Calculated properties

* tetragonal Sc₅RuAu₄ (space group P4/mmm, #123): DFT (PBEsol) incompressibility 124 GPa
* trigonal Ta₂NiS₄ (space group P3̄m1, #164), two-dimensional crystal, 1-layer slab: rVV10 D(E) averaged from about 0.2 eV below to about 0.2 eV above EF 0.534 states/eV per atom, spin polarization near EF 27.73 %, maximum local spin moment 0.415 Bohr magnetons, E_MAE (easy axis > 0) -0.034 meV/atom, MAE per unit area of the film (positive for easy axis) -0.389 mJ/m², element-resolved orbital moment for the most magnetic element 0.040 Bohr magnetons
* rhombohedral KHS (space group R3m, #160), (112̄0) surface, 12.3-Å-thick slab: DFT (PBEsol) (remark: doubtful: this method may have relaxed the cell to another structure than the given one) conduction band minimum below the vacuum level 1.67 eV
* cubic Ba₂YAuO₆ (space group Fm3̄m, #225): HSE06 hybrid DFT calculated width of the largest electronic gap close to EF 3.392 eV, calculated gap between the highest occupied and lowest unoccupied levels 3.392 eV
* Zr₂VS₄Te₂, bismuth incorporated on the tellurium sublattice (next to 2 V and 1 Zr) in a sheet, 1 out of 6: HSE06 hybrid DFT D(E) averaged from about 0.4 eV below to about 0.4 eV above EF 0.096 states/eV per atom, spin polarization near EF 10.28 %, total spin moment ms of the cell 4.745 Bohr magnetons, maximum local spin moment 1.809 Bohr magnetons
* tetragonal WRh (space group P4/mmm, #123), (101) surface, 4.5-Å-thick slab: r2SCAN meta-GGA surface energy σ 2.59 J m⁻²
* Sn2Si9C (space group P3m1), Ga substituting for Si (site 6 of 9), 1 in 27: DFT-LDA D(E) averaged from about 0.4 eV below to about 0.4 eV above EF 0.082 states/eV per atom
* monoclinic CsFeI₄ (space group P2₁/c, #14), tellurium incorporated on the iodine sublattice (site 4 of 4), 1 out of 16: r2SCAN meta-GGA (remark: not the ground state) calculated width of the largest electronic gap close to EF 0.653 eV, calculated gap between the highest occupied and lowest unoccupied levels 0.653 eV
* orthorhombic InAlO₃ (space group Pnma, #62), (100) surface, 10.5-Å-thick slab: HISS+SOC (remark: doubtful: it includes the strain energy of another functional's geometry) surface energy σ 1.63 J m⁻²
* monoclinic MgY₃Ni₈ (space group Cm, #8), neutral yttrium vacancy (next to 3 Mg, 12 Ni and 1 Y), calculated in a cell of 36 atoms: HSE06 hybrid DFT D(E) averaged from about 0.4 eV below to about 0.4 eV above EF 0.563 states/eV per atom
* Au5Cu3 (space group P4/mmm), (110) surface, 10.0 Å film: AM05 workfunction 4.81 eV
* tetragonal Zr₃Al₂ (space group P4₂/mnm, #136), hafnium incorporated on the zirconium sublattice (site 2 of 3), 1 out of 24: SevenNet-l3i5 (machine-learned potential) ΔE_sub 0.14 eV
* cubic Y₂FeGa₆ (space group Fm3̄m, #225): DFT (PBEsol) volume 17.4 A^3/atom
* rhombohedral HfTi₂C₂ (space group R3̄m, #166), (112̄0) surface, 9.4-Å-thick slab: HSE06 hybrid DFT D(E) averaged from about 0.2 eV below to about 0.2 eV above EF 0.429 states/eV per atom
* monoclinic CdHg₆SeTe₄S₂ (space group Cm, #8): HSE06 hybrid DFT alloy formation enthalpy from the Imm2 parent compounds CdHg₆SeTe₆ and CdHg₆SeS₆ 12.88 meV/atom
* monoclinic ordered Sc₂Te₀.₅Se₀.₅ (space group P2₁/m, #11), molybdenum incorporated on the scandium sublattice (11-fold site), 1 out of 16: DFT-LDA D(E) averaged from about 0.4 eV below to about 0.4 eV above EF 0.936 states/eV per atom
* rhombohedral Ba₂LaTaO₆ (space group R3̄, #148): HSE06 hybrid DFT calculated width of the largest electronic gap close to EF 5.140 eV, calculated gap between the highest occupied and lowest unoccupied levels 5.140 eV
* Ba2SiO2S2 (space group P21/m), (010) surface, 6.1 Å film: DFT (PBEsol) surface energy σ 0.45 J m⁻²
* trigonal Ti₄Ga₂CN (space group P3̄m1, #164), vanadium incorporated on the titanium sublattice (next to 3 C), 1 out of 16: HSE06 hybrid DFT D(E) averaged from about 0.4 eV below to about 0.4 eV above EF 0.290 states/eV per atom
* CrB-type NbB (space group Cmcm, #63), (100) surface, 4.9-Å-thick slab: DFT (PBEsol) D(E) averaged from about 0.2 eV below to about 0.2 eV above EF 0.769 states/eV per atom
* tetragonal AgIn₄ (space group I4/m, #87): optB86b-vdW (remark: doubtful: it includes the strain energy of another functional's geometry) E_form 0.04 eV/atom
* tetragonal WFe₂Ni (space group I4̄m2, #119): r2SCAN+rVV10 (remark: doubtful: it includes the strain energy of another functional's geometry) E_form 0.14 eV/atom
* 1T-Ta₂CS₂ (space group P3̄m1, #164), two-dimensional crystal, 1-layer slab: HSE06+D3(BJ) D(E) averaged from about 0.2 eV below to about 0.2 eV above EF 0.211 states/eV per atom
* orthorhombic CdHg₂Se₂Te (space group Cmc2₁, #36), (100) surface, 13.2-Å-thick slab: HISS calculated minimum direct band gap 1.682 eV
* orthorhombic Ag₂O₃ (space group Fdd2, #43), (110) surface, 12.1-Å-thick slab: DFT (PBEsol) surface energy σ 1.46 J m⁻²
* cubic MgAuIn (space group F4̄3m, #216): DFT-LDA D(E) averaged from about 0.2 eV below to about 0.2 eV above EF 0.389 states/eV per atom, mean Fermi speed 10.86 10⁵ m/s
* Ca3NiAl3Si2 (space group P-62m): DFT (PBEsol) volume 19.1 A^3/atom
* tetragonal Hf₂TiInC (space group P4/mmm, #123): HSE06 hybrid DFT D(E) averaged from about 0.4 eV below to about 0.4 eV above EF 0.502 states/eV per atom
* trigonal Hf₄S₄Se₃Te (space group P3m1, #156), chlorine incorporated on the sulfur sublattice (site 1 of 4), 1 out of 12: rVV10 ΔE_sub 0.02 eV
* LiSr4TaNb2O12 (space group I4/mmm): HSE06 hybrid DFT theoretical density 5.866 g/cc, mean nearest-neighbour distance 2.128 angstrom, unit-cell parameter a 8.030 angstrom, unit-cell parameter c 8.045 angstrom, average bond length from Ta to its 6 closest atoms 1.973 angstrom, average bond length from Nb to its 6 closest atoms 1.970 angstrom
* stannite Cu₂ZnSnS₄, arsenic incorporated on the tin sublattice, 1 out of 4: HSE06 hybrid DFT (remark: doubtful: it includes the strain energy of another functional's geometry) ΔE_sub 2.05 eV
* rhombohedral ordered Ga₀.₇₅Al₀.₂₅N (space group R3m, #160), neutral gallium vacancy (site 3 of 3), pure-element reservoirs, 32-atom supercell: DFT (PBEsol) defect formation enthalpy ΔHf 7.49 eV